| Crystal | Space group | System | experiment | Method | Electron affinity [eV] |
|---|---|---|---|---|---|
| Cs2PSe5 | P-1 | (001) surface, ending in Se over Cs, from the bulk band edges | - | r2SCAN+rVV10 | 3.34 |
| 3R beta-CuSCN | R3m | (10-10) surface, ending in CuSCN over CuSCN, from the bulk band edges | - | HSE06 | 2.21 |
| monoclinic AlAsGa₂Se₃ | Cm | (010) facet, top layer AlAsGa2Se3, then AlAsGa2Se3, from the bulk band edges | - | HSE06 | 4.24 |
| Zn2SnSiAs4 | I-42m | (110) surface, ending in half a plane of Zn over As, from the bulk band edges | - | r2SCAN | 4.34 |
| 6H-CSi | - | (112̄0) facet, top layer CSi, then CSi, from the bulk band edges | CSi (6H, P63mc): electron affinity = 3.45 eV | HSE06 | 3.57 |
| monoclinic LaP₅ | P2₁/m | (001) facet, top layer La, then 2 P, from the bulk band edges | - | r2SCAN | 3.19 |
| orthorhombic BiMg₂O₆V | Pnma | (301) facet, top layer half a plane of O, then half a plane of O and Mg, from the bulk band edges | - | HSE06 | 2.64 |
| trigonal GeInS₃ | P3̄1m | (21̄1̄5) facet, top layer Ge0.5S1.5 (out of GeInS3), then InGe0.5S1.5 (out of GeInS3) and GeInS3, from the bulk band edges | - | HSE06 | 4.65 |
| cubic perovskite O₃SrZr | - | (100) facet, top layer SrO, then ZrO₂, from the bulk band edges | - | HSE06 | 0.58 |
| Sn5O6 | P21/c | (100) surface, ending in Sn over O and O, from the bulk band edges | - | r2SCAN+rVV10 | 3.26 |
| C8H18Cu3N12O6S2 | P-1 | (001) surface, ending in H over H, H, C and N, from the bulk band edges | - | r2SCAN+rVV10 | 4.20 |
| trigonal F₆Na₂Ti | P321 | (101̄0) facet, top layer F, then F, from the bulk band edges | - | r2SCAN | 4.38 |